First-principles data

We ran PBEsol on In2PdZr (P4/mmm, No. 123) and found that its bulk modulus B is 119 GPa.
We ran PET-OMat-S (machine-learned potential) on CoNb8 (I4/mmm, No. 139) and found that its bulk modulus B is 178 GPa.